DFT results

Task: estimate the r2SCAN meta-GGA result for a (111)-oriented surface of tetragonal Ni₂PaDyB₈ in I4/mmm, tetragonal (no spin).
Answer: surface energy per unit area 2.04 J/m2

Q: What does r2SCAN meta-GGA give for monoclinic ScAgSi₂O₆ in C2/c, monoclinic?
A: The volume per atom is 11.7 Å³/atom.

Task: estimate the Boltzmann equation in PET-MAD, on a structure that the potential relaxed and DFT didn't result for trigonal HfLi₂P₂ in P3̄m1, trigonal (temperature: 300, grain: 50) (remark: without scattering by electrons).
Answer: κph,b (300 K, MLIP + BTE) 9.07 W/(m·K), lattice thermal conductivity κL in the c direction at 300 K from the phonon BTE with a machine learning interatomic potential 5.49 W/(m·K) and direction-averaged κL for 50 nm grains at 300 K from the phonon BTE with an MLIP 3.74 W/(m·K)

Task: estimate the r2SCAN meta-GGA result for the (310) surface of Hf2Ni2Sn in P42/mnm (no spin).
Answer: work function 4.22 eV